formula; symmetry; case; theory; result
VRu2Si (vanadium ruthenium silicide); P4/mmm, No. 123; Cr on the vanadium site (Cr_V), 1/8 substitution; HSE06; "spin polarization P close to the Fermi level 87.72 %; largest local spin magnetic moment μ_spin 3.239 μB"
Ni2GaGeO6; R3, No. 146; In on the Ga site (In_Ga), 1/4 substitution; HSE06; "spin polarization P close to the Fermi level 100 %; net magnetic moment of the simulation cell (spin only) 12 μB"